Computed values

[r2SCAN] LiTaO3 (lithium metatantalate) (C2/m): magnetic moment per atom = 0.00 Bohr magnetons per atom